Si, C_i-Au_Si complex, charge 0, spin 3/2, about Cs symmetry, nucleus: Au with 5 Si at 2.48 to 2.64 Å, part of the defect, 3.57 Å from the atom with the most spin / HSE06 (remark: transition-metal guests' couplings missed their lab check; a state with opposed spins is lower; the ground state is unsure; the orbital term is left out, and may be large) / ¹⁹⁷Au isotropic hyperfine coupling constant -13.9 MHz / b(¹⁹⁷Au) (A_∥ = A_iso + 2b) -5.85 MHz